Computed values

| formula | symmetry | method | formation energy referenced to the Imm2 phases of Rb₄Al₅In and Rb₄InGa₅ [meV/atom] |
|---|---|---|---|
| Rb₄AlInGa₄ | Imm2 | PET-OMat-S (machine-learned potential) | -5.423 |